{"compound": "AlGaS2Se", "space_group": "Cm", "system": "neutral Ga antisite on the Al site (Ga(Al)), simulation box of 30 atoms", "method": "PBE0", "theoretical widest band gap in the vicinity of the Fermi level [eV]": 3.516, "theoretical energy of the lowest unoccupied state relative to the highest occupied state [eV]": 3.516}
{"compound": "CaSn2S3", "space_group": "I4/mmm", "system": "(110) surface, 5.7 Å film", "method": "optPBE-vdW", "remark": "doubtful: it includes the strain energy of another functional's geometry", "surface energy [J/m²]": 0.29}
{"compound": "InCuAuTi", "space_group": "F-43m", "method": "PBEsol", "c44 [GPa]": 73.53, "Poisson's ratio (Hill)": 0.402}
{"compound": "In6NAs5", "space_group": "P3m1", "method": "r2SCAN", "lattice parameter a [Å]": 4.199, "unit-cell parameter c [Å]": 20.61}